Calculated properties

* monoclinic rubidium nickel niobium oxide (Rb2Ni2Nb4O13) in #12: PBE+U formation energy -2.62 eV per atom
* monoclinic lanthanum lutetium selenide (LaLuSe3) in #11: PBE formation energy -1.88 eV per atom
* tetragonal strontium hafnium tin oxide (Sr2HfSnO6) in #83: PBEsol (remark: doubtful: it includes the strain energy of another functional's geometry) formation energy -2.87 eV per atom
* tetragonal barium cerium molybdenum selenide (Ba2CeMoSe6) in #123: LAK (remark: doubtful: it includes the strain energy of another functional's geometry) formation energy -1.39 eV per atom